Computed values

With HSE06 ΔSCF on r²SCAN geometries, we obtain for B_Ga-F_N in GaN (charge +2, atom: B with 3 N at 1.52 to 1.53 Å, part of the defect) (remark: such values missed their lab check, which had only other elements) a B 1s core-level binding energy shift relative to substitutional B on the Ga site in charge state 0 of 0.76 eV.
Calculations on B_C-v_C in diamond (C) (charge +1, atom: B with 3 C at 1.54 Å, part of the defect) with r²SCAN ΔSCF (remark: such values missed their lab check, which had only other elements; less sure, as charge may have moved towards the hole) yield a B 1s core-level binding energy shift relative to substitutional B on the C site in charge state -1 of 3.15 eV and a final-state screening term in ΔEB(B 1s) relative to B_C(q = -1) of -0.50 eV.
Calculations on the point defect B_N in h-BN (at the measured lattice, charge 0, atom: B with 3 B at 1.60 Å, part of the defect) with r²SCAN ΔSCF (remark: such values missed their lab check, which had only other elements; less sure, as charge may have moved towards the hole) yield a binding-energy shift of the B 1s photoemission peak from its position in the defect-free material of -4.00 eV and a screening contribution to the B 1s binding-energy shift with respect to the pristine crystal of -0.62 eV.
Calculations on a B atom (in B2H5; bonded to 4 H and B) of the adsorbed product of the step O-H* + B2H6 → O-B2H5* + H2 on α-cristobalite SiO2(101) with 4.9 single silanols per nm² (coverage 0.61 per nm²) with HSE06 ΔSCF on r²SCAN+rVV10 geometries (remark: not checked against measurements; the product may have lower forms) yield a ΔBE(B 1s) vs. B bonded to 4 H and B in B₂H₆(g) of -1.20 eV.
With PBEsol ΔSCF on r²SCAN+rVV10 geometries, we obtain for a B atom (in BCl2; bonded to 2 Cl, and to O of the surface) of the adsorbed product of the step O-H* + BCl3 → O-BCl2* + HCl on hydroxylated α-Al2O3(0001), with 15.3 bridging OH per nm² (coverage 0.73 per nm²) (remark: not checked against measurements; the product may have lower forms; less sure, as electrons probably drifted into a level that the hole pulls down) a B 1s binding energy shift relative to B bonded to 3 Cl in gas-phase BCl₃ of -2.47 eV.
Calculations on B_Si-O_N in beta-Si₃N₄ (charge 0, on the N site with 3 Si at 1.73 Å, atom: B with 3 N at 1.47 to 1.51 Å, part of the defect) with PBEsol ΔSCF on r²SCAN geometries (remark: such values missed their lab check, which had only other elements) yield a B 1s core-level binding energy shift relative to substitutional B on the Si site in charge state -1 of 0.49 eV.
Calculations on a B atom (bonded to 3 H, and to 2 Ni and Al of the surface) of intact adsorbed BH3 on bare (110) face of NiAl (adsorbate coverage of 1.08 per nm²) with RPBE ΔSCF on r²SCAN+rVV10 geometries (remark: not checked against measurements) yield a boron 1s core-electron binding energy shift (ΔCEBE) from B bonded to 3 H in gaseous BH₃, after addition of the work function of the surface without adsorbate of -5.16 eV.
With RPBE ΔSCF on r²SCAN+rVV10 geometries, we obtain for a B atom (bonded to 4 H and B) of intact adsorbed B2H6 on bare Pnma-NiSi(010) (shortest cell edge along b) (adsorbate coverage of 0.89 per nm²) (remark: not checked against measurements; the thin slab distorts; the surface is metastable, as it has a lower form; at best metastable, as a reacted form is lower; a bond of the surface opens) a B 1s core-level shift relative to B bonded to 4 H and one B in gas-phase B₂H₆ after adding the work function of the adsorbate-free surface of -3.17 eV.
With r²SCAN ΔSCF, we obtain for As_Si-B_C in 4H-SiC (4H polytype, charge 0, on the C site with 4 Si at 1.89 Å and the Si site with 4 C at 1.89 to 1.90 Å, atom: B with 3 Si at 1.92 to 1.93 Å and 1 As at 1.93 Å, part of the defect) (remark: such values missed their lab check, which had only other elements) a B 1s core-level binding energy shift relative to substitutional B on the Si site in charge state -1 of -2.71 eV, an initial-state B 1s binding-energy shift with respect to the B_Si defect with charge -1 of -2.47 eV and a final-state screening term in ΔEB(B 1s) relative to B_Si(q = -1) of -0.24 eV.
With PBEsol ΔSCF on r²SCAN geometries, we obtain for B on Si's site next to interstitial H in diamond cubic Si (Fd-3m) (charge 0, atom: B with 1 H at 1.34 Å and 3 Si at 2.07 Å, part of the defect) (remark: such values missed their lab check, which had only other elements; one k-point can split like atoms by about 0.3 eV; less sure, as charge may have moved towards the hole) a B 1s core-level binding energy shift relative to substitutional B on the Si site in charge state -1 of 0.84 eV.
With PBEsol ΔSCF on r²SCAN+rVV10 geometries, we obtain for a B atom (bonded to 4 H and B, and to 2 W of the surface) of intact adsorbed B2H6 on pristine tungsten (110) substrate (adsorbate coverage of 0.88 per nm²) (remark: not checked against measurements; partly dissociated, with a bond stretched by over 18%; at best metastable, as a reacted form is lower) a B 1s core-level shift relative to B bonded to 4 H and one B in gas-phase B₂H₆ after adding the work function of the adsorbate-free surface of -1.49 eV.
With HSE06 ΔSCF on r²SCAN geometries, we obtain for B_Si-O_N in Si₂N₂O (Cmc2₁) (charge 0, atom: B with 1 O at 1.38 Å and 2 N at 1.47 to 1.50 Å, part of the defect) (remark: such values missed their lab check, which had only other elements) a B 1s core-level binding energy shift relative to substitutional B on the Si site in charge state -1 of 1.21 eV.